CH3C(N)NCH(CH)CH2* → CH3C(N)N* + CH2CHCH* on Al/Co-terminated CoAl(110) by harmonic transition-state theory on r2SCAN+rVV10//rev-vdW-DF2 (remark: the same calculation in rev-vdW-DF2 missed its lab check on barriers; the slab's lower magnetic state isn't used) -> log10 of the rate constant of the forward reaction in s⁻¹ at 200 °C 6.8, log10 of the rate constant of the forward reaction in s⁻¹ at 300 °C 8.0, log10 of the rate constant of the forward reaction in s⁻¹ at 400 °C 8.8, log10 of the site-normalized backward rate constant in s⁻¹ at unit coverages, 300 °C 4.0
the gas-phase dissociative ionization e⁻ + Nb(O)Me3 → Nb(O)Me2⁺ + CH3 + 2 e⁻ by r2SCAN-D4//ωB97X-D3(BJ) (remark: not checked against measurements) -> thermodynamic energy threshold E_thr at 0 K 10.24 eV
α-N4Si3, Ti at an interstitial site by DD-RSH-CAM (remark: a lower state may be missing; less sure for a partly filled d or f shell; this method missed its lab check) -> (3+/2+) level relative to the valence band maximum 0.92 eV, (3+/2+) level's depth below the conduction band minimum 6.33 eV, (2+/+) level relative to the valence band maximum 4.61 eV, (2+/+) level's depth below the conduction band minimum 2.64 eV, (+/0) level relative to the valence band maximum 5.63 eV, (+/0) level's depth below the conduction band minimum 1.62 eV
LaTe3 [Cmcm], r2SCAN structure, axes a < c < b by r2SCAN + SOC + Boltzmann transport with a constant relaxation time (remark: the same calculation in r2SCAN missed its lab check on Hall coefficients for a constant mean free path; without dispersion, so weakly bound layers or chains may lie too far apart; may not be converged; so anisotropic that a polycrystal's value can lie far from the mean; numerically unsure, as it hardly conducts in one direction) -> ordinary R_H at 295 K (H ∥ a, low-field limit, negative if electron-like) -16.5 ×10⁻¹⁰ m³/C, ordinary Hall coefficient for B ∥ b and ω_cτ ≪ 1 at 295 K (R_H < 0 for electrons) 0.448 ×10⁻¹⁰ m³/C, ordinary Hall resistivity per unit field ρ_H/B at 295 K for weak B along c (negative for electron-like conduction) -16.2 ×10⁻¹⁰ m³/C, ordinary ⟨R_H⟩ (295 K, B → 0, orientation average) -10.7 ×10⁻¹⁰ m³/C
amorphous oxide with a metal composition of In:Ga:Zn = 1:3:2, Zn atom (bonded to 5 O at 1.91 to 2.22 Å), defect-free quenched configuration #3 by r²SCAN (remark: such values missed their lab check; a learned potential made the glass) -> ⁶⁷Zn NQCC (C_Q) -16.8 MHz, EFG asymmetry parameter η 0.88
interstitial H in amorphous InGaZnO4 of low density (5.53 g/cm³), 168-atom sample no. 5 by HSE (remark: a learned potential made the glass; not checked against measurements; the RPA puts such levels lower in energy) -> level depth E_C − ε(+1/-1) with each charge at its own most stable site (charge -1 limited to the hydride form) -0.67 eV, (+1/-1) charge transition level below the conduction band minimum, between the most stable site of each charge state -0.40 eV
bare W(110), reaction Mo(CO)6 → Mo(CO)5* + CO* at a full inhibitor layer of 1-hexyne (bound by BuCCH → C6H9* + ½ H2; 5.4 per nm²), 1.48 nm² cell, gas at 10 Pa by transition-state theory on optB88-vdW//r2SCAN+rVV10 (remark: not checked against measurements; from a constrained structure, not a true saddle; with estimated vibrations) -> Arrhenius activation energy of the reaction from the adsorbed state at 250 °C 4.90 eV, log10(k/s⁻¹) from the adsorbed state at 250 °C -37.3, log10 of the probability of reaction per gas-surface collision at 250 °C -49.1
Mo (110), bare, reaction ZnEt2 → ZnEt* + Et* (ZnEt2 = diethylzinc) at a full inhibitor layer of (dimethylamino)trimethylsilane (bound by SiMe3(NMe2) → SiC5H14N* + ½ H2; 2.0 per nm²), less one molecule per cell,, 1.54 nm² supercell by optB88-vdW//r2SCAN+rVV10 (remark: not checked against measurements) -> ΔE, separated reactants → adsorbed products -2.58 eV
unimolecular decomposition of the free Ga(O)H cation to O + GaH⁺ by ωB97M-V//ωB97X-D3(BJ) (remark: not checked against measurements) -> dissociation energy at 0 K 2.88 eV
splitting of chemisorbed TiF4 into adsorbed TiF3 and a fluorine adatom on Si-terminated C54-type TiSi2(111) by RPBE//rev-vdW-DF2 (remark: this method puts whole depositions too far uphill) -> reaction energy relative to isolated adsorbed species, without coadsorbate interactions 0.09 eV
(2×2) phase of fcc-site O on Ir(111) at 1/4 ML coverage, C atom (bonded to H and 2 C, and to O of the surface) of intact adsorbed benzene, θ = 0.98 nm⁻² by RPBE ΔSCF on r2SCAN+rVV10 geometries (remark: its lab check passed, but had no case like this; a bond of the surface opens) -> C 1s core-level binding energy (CLBE, Fermi-level reference, aligned to one measured peak) 285.42 eV
Langmuir–Hinshelwood step Rh(CH2CHCH2)3* + H* → Rh(CH2CHCH2)2* + CH3CHCH2* on the Si termination of RhSi(011) (structure type MnP, lattice constants b < a < c) by r2SCAN+rVV10//rev-vdW-DF2 (remark: the same calculation in rev-vdW-DF2 missed its lab check; the saddle is only one stage's, and another may be higher; the barrier may be too low, as DFT didn't follow the whole path; DFT didn't follow the whole path) -> barrier height from the separately adsorbed reactants 1.14 eV
HfBr4 adsorbed on hydroxylated monoclinic HfO2(-111), with 2.3 terminal OH and 2.3 bridging OH per nm², coverage 0.76 per nm², intact by ωB97M-V//r2SCAN+rVV10 (remark: not checked against measurements; at best metastable, as a reacted form is lower in r2SCAN+rVV10; a bond of the surface opens) -> adsorption energy, defined as E(adsorbate/surface) − E(surface) − E(free adsorbate) -3.24 eV
rutile (O2Ti), O vacancy, charge +1, spin 1/2, about Cs symmetry, nucleus: O with 3 Ti at 1.87 to 2.00 Å, 2.0 Å from the atom with the most spin by DD-PBE0 on HSE06 geometries (remark: the defect's images may have set the spin's place; its structure isn't quite that of the measured centre) -> ¹⁷O hyperfine coupling (A_xx + A_yy + A_zz)/3 6.37 MHz, ¹⁷O dipolar hyperfine coupling T (A∥ = a_iso + 2T) -3.12 MHz, spin-up minus spin-down electron count in the atom's Voronoi cell 0.013 electrons
gas-phase dissociative ionization e⁻ + NiCpF → NiF + Cp⁺ + 2 e⁻ by PBE0-D3(BJ)//ωB97X-D3(BJ) (remark: not checked against measurements) -> thermodynamic energy threshold E_thr at 0 K 11.95 eV
amorphous In-Zn oxide (In:Zn = 2:1), O atom (bonded to 4 In at 2.13 to 2.27 Å), defect-free, quenched sample 1 by HSE06 on r2SCAN geometries (remark: such values missed their lab check; a learned potential made the glass; the sign means little, as η is near 1) -> NQCC C_Q for ¹⁷O -3.65 MHz
AlMe2Cl adsorbed on amorphous SiO2 with 4.1 Si-CH3 per nm², associative (non-dissociative) adsorption at 0.69 nm⁻² by ωB97M-V//r2SCAN+rVV10 (remark: not checked against measurements; one small patch, and a learned potential made the glass; counts from the monomer, though the vapour can be largely dimers) -> adsorption energy, defined as E(adsorbate/surface) − E(surface) − E(free adsorbate) -1.04 eV
In-Zn-O in the amorphous phase (In:Zn at. ratio 1:3), O atom (bonded to 1 In and 3 Zn; 3.13 Å from the defect) at interstitial H (charge -1; as H on metal; nearest metals Zn at 1.7 Å, In at 1.9 Å, Zn at 2.6 Å, Zn at 2.8 Å and Zn at 3.2 Å) by LAK on r2SCAN geometries (remark: such values missed their lab check; a learned potential made the glass; usually not the lowest form at this charge; the sign means little, as η is near 1) -> NQCC C_Q for ¹⁷O -1.40 MHz
AlRu [Pm-3m], vacancy-mediated Li diffusion, Ru sublattice, paired with V_Ru, rich limits at the elemental references or the onset of spontaneous vacancy formation, other compounds not considered by PBEsol on r2SCAN geometries (remark: the same calculation in r2SCAN missed its lab check; an upper bound; diffusion in real samples may be far faster) -> activation energy of diffusion with equilibrium vacancies, Ru-rich 3.94 eV, activation energy of diffusion with equilibrium vacancies, Al-rich 2.69 eV
CH3CH(CH3)O/Al3Ti(110) adlayer system with Al termination, surface cell area 1.4 nm² by RPBE//rev-vdW-DF2 (remark: not checked against measurements; the surface itself rearranges) -> Ē_f per adsorbate (θ = 5.7 nm⁻², zero of energy: CH4(g), H2O(g), H2(g)) 2.66 eV
Si(100)-(2×1), with one H on each dimer atom, Cl atom (in Cl2HMoO; bonded to Mo; one of 2 alike) of reacted MoO2Cl2 (split into Cl2HMoO (with H from the slab, on Si) and O (on Si)), coverage 0.85 per nm² by r2SCAN ΔSCF on r2SCAN+rVV10 geometries (remark: not checked against measurements; other products may be lower; less sure, as electrons probably drifted into a level that the hole pulls down) -> Cl 2p3/2 core-level shift with respect to Mo-bound Cl in gaseous MoO2Cl2 -2.85 eV, screening term in ΔE_B(Cl 2p3/2) relative to Mo-bound Cl in MoO2Cl2(g) -2.06 eV
MoP [P-6m2], Mo vacancy (V_Mo) diffusion, diffusion of a constituent element by PBEsol on r2SCAN geometries (remark: not checked against measurements; a structure wasn't relaxed in its final electronic state; a saddle isn't fully relaxed; activation energies built on it missed their lab check) -> migration energy in the (001) plane 4.15 eV, upper bound on the migration barrier for three-dimensional diffusion 5.75 eV
dissociative electron attachment to gas-phase TaH2Cl2 yielding Cl⁻ and TaH2Cl by r2SCAN-D4//ωB97X-D3(BJ) (remark: not checked against measurements) -> thermodynamic energy threshold E_thr at 0 K 1.51 eV
L11 CuPt [R-3m] by PBEsol + Boltzmann transport (remark: the same calculation in r2SCAN missed its lab check) -> a-axis electron mean free path at 295 K, ρλ/ρ_ph 24.3 nm, c-axis electron mean free path at 295 K, ρλ/ρ_ph 32.1 nm, current-weighted electron MFP along a at 295 K 26.3 nm, current-weighted average electronic mean free path in the c direction at 295 K 32.7 nm